{"compound": "initially bare cubic TaN(100), then modified (added F: 10.4 per nm²)", "system": "recoil ejection of F from the surface, kick along the outward normal to the F atom, which has 1 F-Ta bond to the surface and is outermost, 0.77 nm² cell at 0 K, one trajectory after a recoil of 6.123 eV", "method": "r2SCAN molecular dynamics", "maximum restoring force on the F atom [eV/Å]": 4.34, "displacement of F along the outward surface normal at the maximum restoring force [angstrom]": 0.53, "outgoing angle θ_out measured from the normal as the F gets clear of the surface [°]": 5, "lateral translational energy of F upon detachment from the surface [eV]": 0.01, "kinetic energy in the slab upon escape of the fluorine atom [eV]": 0.14, "Δr_max of the slab atoms as the ejected F comes clear [angstrom]": 0.28}